Task: estimate the optB86b-vdW on r²SCAN geometries result for a Sb dopant on an Al site in Ni-Al compound Ni2Al3 (space group P-3m1) (most stable of the symmetry-inequivalent sites, chemical-potential limits from the pure elements or the onset of spontaneous vacancies, other compounds neglected) (remark: not checked against measurements).
Answer: dissolution energy of Sb from bulk Sb (Ni-rich) -0.12 eV and dissolution energy of Sb from bulk Sb (Al-rich) 0.91 eV

Q: What does r²SCAN ΔSCF give for an In atom (neighbours O at 2.14, 2.15, 2.20, 2.33 and 2.41 Å; H at 1.77 Å; nearest metal Zn at 3.06 Å; 1.77 Å from the defect) at interstitial H (charge -1; as H on metal; nearest metals In at 1.8 Å, In at 1.9 Å, In at 3.0 Å, In at 3.5 Å and Zn at 3.6 Å) in non-crystalline In-Zn oxide of metal composition In:Zn = 5:1 (remark: not checked against measurements; a learned potential made the glass; usually not the lowest form at this charge; without the cell's charged background, about 0.2 eV higher per unit of positive charge)?
A: The In 3d core-level binding energy shift relative to the In average in the defect-free film is 0.16 eV.

Q: What does LAK on r²SCAN geometries give for an O atom (bonded to 1 In and 3 Ga; 2.91 Å from the defect) at interstitial H (charge -1; as a hydroxyl; nearest metals Ga at 2.3 Å, In at 2.6 Å, In at 2.7 Å, Ga at 2.7 Å and Ga at 2.7 Å) in amorphous In-Ga oxide (In:Ga = 1:1) (remark: such values missed their lab check; a learned potential made the glass; metals trap two of the electrons, and in HSE06 such forms are almost never as stable as charge +1; includes a lasting rearrangement of the glass)?
A: The electric quadrupole coupling constant C_Q of the O-17 nucleus is 2.45 MHz.

Q: What does r²SCAN on r²SCAN+rVV10 geometries give for a C atom (in C3H8O2Ti; bonded to 3 H and C; one of 2 alike) of the adsorbed product of the step (O)2Ti(OiPr)2* + H2O → (O)2Ti(OH)(OiPr)* + iPrOH (earlier: Ti(OiPr)4 binds at O-H and loses OiPr as iPrOH, then the grafted group loses OiPr as iPrOH to another O-H) on hydroxylated (001) surface of anatase TiO2 with 4.7 terminal OH groups per nm² (surface concentration Γ = 0.78 nm⁻²) (remark: the real surface's full reconstruction is left out; the product may have lower forms)?
A: The Bader charge on C in the ground state is 0.02 e, the atoms-in-molecules (AIM) charge on C with the core vacancy present and its charge counted is -1.11 e, the Bader electrons gained by the adsorbate upon core-hole creation (overestimates the charge transfer) is 0.12 and the range (max − min) of C 1s shifts over like atoms in the initial-state approximation is 0.07 eV.

Q: What does r²SCAN with half a core hole give for an O atom (neighbours Ga at 1.85 Å (which has 4 O), Zn at 1.91 Å (4 O), Zn at 1.93 Å (4 O)) in non-crystalline Ga-Zn oxide of metal composition Ga:Zn = 1:5 (no defects, quench #2, broadening = 1 eV, energy calibrated to expt. ZnO peak) (remark: such values missed their lab check; a learned potential made the glass)?
A: The O K-edge XANES onset energy at σ = 0.25 Mb is 532.19 eV, the centroid energy of the O K-edge absorption spectrum between 528 and 548 eV is 539.16 eV, the 1st peak energy in O K-XANES (of 3 peaks) is 534.0 eV, the O K-edge XAS peak position (peak 2 of 3) is 537.1 eV and the energy position of peak 3 of 3 in the O K-edge absorption spectrum is 544.6 eV.

Q: What does optB88-vdW//rev-vdW-DF2 give for adsorbed MoOCl4 on Si-terminated Mo3Si(110) carrying 7.4 pre-adsorbed Cl per nm² (1.35 nm² of surface per periodic cell) (remark: the same calculation in rev-vdW-DF2 missed its lab check on clean surfaces; the layer rearranges into a higher form than its reference, and a lower one may exist; it binds differently on the clean surface)?
A: The change in E_ads with respect to the pristine surface (positive = less strongly bound) is 2.21 eV.

Task: estimate the HSE06-D3(BJ)//r²SCAN+rVV10 result for the ligand transfer F* + SiI4 → I* + SiFI3, which hands I to a top Li atom (originally bonded to 5 F) on (100) surface of LiF (simulation cell with a 1.18 nm² cross-section parallel to the surface) (remark: not checked against measurements; the product has a lower form).
Answer: reaction energy ΔE = E(separated products) − E(separated reactants) 1.06 eV and product desorption energy 1.32 eV

Q: What does DFT (r2SCAN) give for a twofold-coordinated N with a dangling bond (bonded to two Si) near the Si4O5N2/Si(001) interface (3.7 Å into the amorphous Si4O5N2 from interface 2, total charge +1, reaction: N-H → bare N + H on a nearby anion) (remark: one path at one site in one model; a carrier stays in the bands, so the reacting atoms have another charge; not checked against measurements)?
A: The barrier for the forward reaction is 2.96 eV.

Task: estimate the DFT (r2SCAN) result for the F_N centre near the interface of Al2O3-capped GaN(0001) (at a depth of 0.4 Å in GaN, measured from interface 1 between its Ga face (0001) and Al2O3) (remark: one site in one model; includes a wider rearrangement of the stack; the same calculation in HSE06 missed its lab check).
Answer: +2/0 trap level above the GaN valence band edge 1.61 eV

Q: What does r²SCAN on HSE06 geometries give for Si on the C site paired with Si on the C site in 4H-CSi (space group P63mc) (4H polytype, charge +1, spin 1/2, on the hexagonal site of C and the hexagonal site of C, about Cs symmetry, nucleus: Si with 4 C at 1.86 to 1.89 Å, 3.75 Å from the atom with the most spin, mean of 2 alike)?
A: The N↑ − N↓ in the atom's Voronoi cell is 0.004 electrons.

Task: estimate the r²SCAN+rVV10//rev-vdW-DF2 result for SiH3SiH2 on Cl-precovered Ru(0001) (5.9 Cl/nm²) (1.02 nm² of surface per periodic cell) (remark: the same calculation in rev-vdW-DF2 missed its lab check on clean surfaces; an adsorbate has partly split).
Answer: formation energy with SiH4(g) and H2(g) as reference states -3.15 eV

Q: What does ωB97X-D3(BJ) give for the oxidative addition IrH(CO)3(g) + CH3OH(g) → IrH2(CH3O)(CO)3(g)?
A: The ΔS of reaction at 1 bar and 298 K is -173.9 J/(mol K) and the change in zero-point energy on reaction is 2.7 kJ/mol.

Q: What does r²SCAN+rVV10 give for the band of the bend of OH bonded to Si (mixed with the motion of the slab's own bonds; the lower in wavenumber of 2 such; one mode per cell) at the reacting site before the step O-H* + SiPh(OMe)3 → O-SiPh(OMe)2* + MeOH on a-SiO2 with 4.1 surface OH sites per nm² (cell covering 1.5 square nanometres) (remark: such values missed their lab check in r2SCAN+rVV10; one small patch, and a learned potential made the glass; less sure, as it couples to atoms that were held)?
A: The harmonic frequency ω is 830 cm^-1.

Q: What does DFT (r2SCAN) give for a Pt dopant on a Si site in CN4Si2 (space group Aea2) (remark: the spin is unsure)?
A: The unpaired-electron count n_unp at a net charge of -4 is 0.0, the m_loc(Pt), q = +1, PAW-sphere projection is 0.30 μB, the m_loc(Pt), q = -1, PAW-sphere projection is 0.52 μB, the m_loc(Pt), q = -2, PAW-sphere projection is 1.12 μB and the m_loc(Pt), q = -3, PAW-sphere projection is 0.59 μB.

Q: What does ωB97M-V//r²SCAN+rVV10 give for the reaction Al(SCH3)3* → Al vacancy + Al(SCH3)3(g) at a top Al atom (originally bonded to 6 F) on α-AlF3(01-12) at its sixfold-coordinated site (simulation cell with a 1.92 nm² cross-section parallel to the surface) (remark: not checked against measurements; a state may be metastable)?
A: The energy change on desorption of the etch product is 4.43 eV.

Task: estimate the CCSD(T)//ωB97X-D3(BJ) result for the gas-phase dissociative electron attachment e⁻ + MoOCl(OiPr) → MoO(OiPr) + Cl⁻ (remark: not checked against measurements; some of this molecule's thresholds have a large triples correction).
Answer: thermochemical reaction threshold ΔE(0 K) 0.78 eV

Task: estimate the DFT (PBEsol) result for a Mn monomer on Ag(100) (remark: the same calculation in r2SCAN+rVV10 missed its lab check on metal adatoms).
Answer: ΔE_ads from the free atom (negative = exothermic) -2.559 eV

Task: estimate the r²SCAN on HSE06 geometries result for Hf on Ga's site in zinc-blende GaP (space group F-43m) (charge -1, spin 1, about C3v symmetry, nucleus: Hf with 4 P at 2.48 to 2.49 Å, part of the defect and with the most spin).
Answer: N↑ − N↓ in the atom's Voronoi cell 0.859 electrons

Q: What does r²SCAN+rVV10 give for a Mo self-adatom on Mo(110) with 25 at.% Ir in the outermost layer (remark: not checked against measurements; the added element's arrangement is assumed)?
A: The barrier for replacement of a surface-layer atom by the adatom (exchange process) is 1.795 eV.

Task: estimate the r²SCAN on HSE06 geometries result for a Hf dopant on a Ga site paired with a Mg dopant on a Ga site in monoclinic Ga2O3 (charge +1, spin 1/2, on the Ga site with 6 O at a mean 2.00 Å and the Ga site with 6 O at a mean 2.00 Å, about C1 symmetry, nucleus: O with 3 Ga at 1.84 to 1.96 Å, 3.03 Å from the atom with the most spin).
Answer: ¹⁷O quadrupole coupling constant 4.17 MHz and N↑ − N↓ in the atom's Voronoi cell 0.043 electrons

Task: estimate the DFT (r2SCAN) result for a C dopant on a Si site in β-N4Si3 (total magnetic moment 1 μB for q = +1 and 0 μB for q = 0) (remark: one charge would lose its carrier to a band; this method missed its lab check).
Answer: donor level (0/+1) above Ev 0.00 eV and donor level (0/+1) below Ec 4.99 eV

Task: estimate the rev-vdW-DF2 result for the band of the rock of CH3 bonded to Si (mixed with the antisymmetric Si-C stretch of CH3 bonded to Si; the 2nd highest in wavenumber of 3 such; 2 modes per cell) at the reacting site after the step N-H* + SiMe3(NMe2) → N-SiMe3* + HNMe2 on aminated m-HfO2(001) carrying 3.8 μ2-NH2 and 3.8 μ2-OH per nm² (cell covering 1.1 square nanometres) (remark: such values missed their lab check in r2SCAN+rVV10; the product may have lower forms).
Answer: intensity-weighted ⟨ν̃_harm⟩ 736 cm^-1

Task: estimate the G0W0@ωB97X-D3(BJ)//ωB97X-D3(BJ) result for gaseous MoCp2F2 (name: bis(cyclopentadienyl)difluoromolybdenum) (remark: not checked against measurements).
Answer: EB of occupied level 19 (numbered from the HOMO, degenerate levels grouped) 23.2 eV, EB of occupied level 20 (numbered from the HOMO, degenerate levels grouped) 27.5 eV and EB of occupied level 21 (numbered from the HOMO, degenerate levels grouped) 32.3 eV

Q: What does PBEsol on HSE06 geometries give for a Ca dopant on an Al site paired with a Zr dopant on an Al site in corundum (Al2O3) (charge -1, spin 1/2, about C3 symmetry, nucleus: Ca with 6 O at 2.09 to 2.29 Å, part of the defect, 2.84 Å from the atom with the most spin)?
A: The eQV_zz/h for ⁴³Ca is -4.22 MHz and the N↑ − N↓ in the atom's Voronoi cell is 0.068 electrons.